{"compound": "CaCr2Bi2", "space_group": "I4/mmm", "method": "r2SCAN", "largest atomic moment [μB]": 3.74, "magnetisation [T]": 0.00, "size of the spin polarisation at Fermi level [%]": 0.00, "lead of parallel spins over the best other order [meV per magnetic atom]": -97}
{"compound": "CuMn3F8", "space_group": "#1", "method": "r2SCAN+U", "largest atomic moment [μB]": 4.30, "magnetisation [T]": 0.00, "lead of parallel spins over the best other order [meV per magnetic atom]": -28}